Simulation summary

Task: estimate the transition-state theory on HSE06-D3(BJ)//r2SCAN+rVV10 result for H2O adsorbed on a full inhibitor layer of bis(dimethylamino)dimethylsilane (bound by SiMe2(NMe2)2 + H* → SiC4H12N* + C2H7N; 1.7 per nm²) on a-HfO2 with a surface OH coverage of 6.7 per nm² (surface cell area 1.19 nm², p = 10 Pa) (remark: r2SCAN+rVV10 missed its lab check on layers' densities and losses; one patch of a glass that a learned potential made).
Answer: log10 of the equilibrium fractional coverage by the intact molecule, ignoring reactions (250 °C) -6.1

Q: What does transition-state theory on optB88-vdW//r2SCAN+rVV10 give for tricarbonyl(trimethylenemethane)ruthenium adsorbed on a full inhibitor layer of hexanethiol (bound by HexSH → C6H13S* + ½ H2; 5.7 per nm²) on bare Ru(0001) surface (surface cell area 1.57 nm², p = 10 Pa) (remark: not checked against measurements; with estimated vibrations)?
A: The log10 of the equilibrium fractional coverage by the intact molecule, ignoring reactions (250 °C) is -10.5.

Q: What does transition-state theory on HSE06-D3(BJ)//r2SCAN+rVV10 give for bis(diethylamino)silane adsorbed on amorphous Si3N4 with 4.3 NH2 and 4.3 NH per nm² (2.33 nm² cell, gas at 10 Pa) (remark: not checked against measurements; one patch of a glass that a learned potential made; the slab has a lower form)?
A: The log10 of the equilibrium fractional coverage by the intact molecule, ignoring reactions (250 °C) is -6.0.

Q: What does transition-state theory on HSE06-D3(BJ)//r2SCAN+rVV10 give for tetraisopropoxohafnium adsorbed on a full inhibitor layer of acetic acid (bound by AcOH + OH* → C2H3O2* + H2O; 3.4 per nm²), less one molecule per cell, on amorphous SiO2 with 4.1 OH per nm² (1.45 nm² cell, gas at 10 Pa) (remark: not checked against measurements; one patch of a glass that a learned potential made; the slab has a lower form; with estimated vibrations)?
A: The log10 of the equilibrium fractional coverage by the intact molecule, ignoring reactions (250 °C) is -2.6.

Task: estimate the transition-state theory on r2SCAN+rVV10 result for (2,4-dimethylpentadienyl)(ethylcyclopentadienyl)ruthenium adsorbed on a full inhibitor layer of butanal (bound by butanal → C4H7O* + ½ H2; 5.6 per nm²) on TiN (100), bare (surface cell area 1.78 nm², p = 10 Pa) (remark: not checked against measurements; with estimated vibrations).
Answer: log10 of the equilibrium fractional coverage by the intact molecule, ignoring reactions (250 °C) -10.3

Task: estimate the transition-state theory on r2SCAN+rVV10 result for butanethiol adsorbed on bare Cu(100) surface (surface cell area 1.01 nm², p = 10 Pa).
Answer: log10 of the equilibrium fractional coverage by the intact molecule, ignoring reactions (250 °C) -1.6

Q: What does transition-state theory on rev-vdW-DF2//r2SCAN+rVV10 give for (benzene)(1,3-cyclohexadiene)ruthenium adsorbed on bare Mo(110) surface (surface cell area 1.12 nm², p = 10 Pa) (remark: this method missed its lab check on desorption; crowded by its periodic images; the adsorbed molecule has a nearly broken bond)?
A: The log10 of the equilibrium fractional coverage by the intact molecule, ignoring reactions (250 °C) is 0.0.

Task: estimate the transition-state theory on rev-vdW-DF2//r2SCAN+rVV10 result for (cyclopentadienyl)tris(dimethylamido)hafnium adsorbed on a full inhibitor layer of butanal (bound by butanal → C4H7O* + ½ H2; 4.0 per nm²), less one molecule per cell, on bare W(110) surface (surface cell area 1.48 nm², p = 10 Pa) (remark: not checked against measurements; with estimated vibrations).
Answer: log10 of the equilibrium fractional coverage by the intact molecule, ignoring reactions (250 °C) -8.3

Task: estimate the transition-state theory on r2SCAN+rVV10 result for butyl(dimethylamino)dimethylsilane adsorbed on a-Al2O3 with a surface OH coverage of 7.2 per nm² (surface cell area 2.22 nm², p = 10 Pa) (remark: not checked against measurements; one patch of a glass that a learned potential made; the slab has a lower form).
Answer: log10 of the equilibrium fractional coverage by the intact molecule, ignoring reactions (250 °C) -4.6